| Formula | Symmetry | Case | Functional | Remark | Energy of cleavage [J m-2] |
|---|---|---|---|---|---|
| Zn2PBr | P3m1 | atomically thin sheet, number of layers: 1 | PET-MAD-S 1.6+D3(BJ) (machine-learned potential) | - | 0.3 |
| Hf2ZrS6 | C2/m | atomically thin sheet, number of layers: 1 | PBE+D3(BJ) | - | 0.4 |
| Sb2S3 | C2/m | sheet, 2 layers | PET-OMat-S+D3(BJ) (machine-learned potential) | - | 0.3 |
| 1T-TiSe2 | P-3m1 | sheet, 2 layers | optB88-vdW | - | 0.4 |
| GeSSe | P3m1 | atomically thin sheet, number of layers: 1 | PET-OMat-S+D3(BJ) (machine-learned potential) | - | 0.3 |
| 3R-MoS2 | R3m | sheet, 3 layers | PBE+D3(BJ) | - | 0.6 |
| MoSSe | P63mc | atomically thin sheet, number of layers: 3 | PET-OMAD-S+D3(BJ) (machine-learned potential) | - | 0.9 |
| Ni2SbTe2 | P63/mmc | atomically thin sheet, number of layers: 2 | DFT (LDA) | - | 0.4 |
| Ga2SeS | P3m1 | atomically thin sheet, number of layers: 2 | PBE+D3(BJ) | - | 0.3 |
| MgSn2O3 | Cmc21 | atomically thin sheet, number of layers: 1 | PBE+D3(BJ) | - | 0.3 |
| SnCuO2 | Cm | atomically thin sheet, number of layers: 2 | rev-vdW-DF2 | - | 0.4 |
| 1T-platinum diselenide | - | atomically thin sheet, number of layers: 1 | DFT (PBE) | doubtful: it includes the strain energy of another functional's geometry | -0.1 |